* MoBr3 (Pmmn): BEEF-vdW spin moment of Mo 1.78 μB
* MoOCl2 (molybdenum oxide dichloride) (C2/m): revPBE+D3 spin moment of Mo 0.00 μB
* red bronze KMo3O9 (C2/m): GGA-PBE spin moment of Mo 0.00 μB
* delta3-molybdenum mononitride: revPBE spin moment of Mo 0.00 μB
* tetragonal dimolybdenum nitride: vdW-DF-cx spin moment of Mo 0.00 μB